How well do first-principles methods describe K2Pd(NO3)4 (P21/c)?

Density. Calculations give 2.57 g/cm³ with DFT (r2SCAN). Measurements give 2.48 g/cm³ (single crystal) and 2.479 g/cm³ (single crystal, X-ray density from cell, X-ray diffraction).